First-principles data

## hydroxylated monoclinic HfO2 (-111) facet with 2.3 terminal OH and 2.3 μ-OH groups per nm², Sn atom (in C6H18N3Sn; bonded to 3 N, and to 2 O of the surface) of the adsorbed product of the step O-H* + Sn(NMe2)4 → O-Sn(NMe2)3* + HNMe2, surface concentration Γ = 0.76 nm⁻²
r2SCAN ΔSCF on r2SCAN+rVV10 geometries results
remark: not checked against measurements; the product may have lower forms
Sn 3d5/2 core-level binding-energy shift relative to Sn with 4 N neighbours in gaseous TDMASn: -0.10 eV
initial-state part of the Sn 3d5/2 shift (relative to Sn bonded to 4 N in gaseous Sn(NMe2)4): 0.90 eV
final-state (screening) part of the Sn 3d5/2 shift (relative to Sn bonded to 4 N in gaseous Sn(NMe2)4): -1.00 eV